First-principles data

Compound	Symmetry	System	Method	Result
trigonal AuBTi	P-3m1, no. 164	-	MACE-MPA-0 (machine-learned potential)	wavenumber of the lowest-lying optical phonon at the Brillouin zone centre (negative if imaginary) 39.20 cm-1
tetragonal CoNi4Si3Y2	P-4m2, no. 115	+1% uniaxial strain along [100]	TPSS	electronic density of states near the Fermi level (within about 0.2 eV) 0.733 states/eV per atom; degree of spin polarisation around EF -10.59 %; largest atomic spin magnetic moment 1.649 μ_B
tetragonal Co4Cu	I4/m, no. 87	-	r2SCAN	electronic density of states near the Fermi level (within about 0.2 eV) 0.753 states/eV per atom; degree of spin polarisation around EF -66.47 %; largest atomic spin magnetic moment 1.843 μ_B
trigonal Fe2Mn	P-3m1, no. 164	-	PBEsol	μ_orb of the most magnetic element 0.044 μ_B